DFT results

Y<sub>2</sub>Te<sub>2</sub>S (space group R-3m, no. 166)
functional: r2SCAN meta-GGA
modulus of rigidity: 14 GPa
Young's modulus: 35 GPa

ThSi2-type YSi2 (space group I41/amd)
functional: r2SCAN meta-GGA
modulus of rigidity: 20 GPa
Young's modulus: 56 GPa

Ba<sub>2</sub>Ir<sub>9</sub>Al<sub>9</sub> (space group Amm2, no. 38)
functional: r2SCAN+rVV10
modulus of rigidity: 80 GPa
Young's modulus: 206 GPa

Ti2Sn (space group P63/mmc)
functional: r2SCAN meta-GGA
modulus of rigidity: 67 GPa
Young's modulus: 169 GPa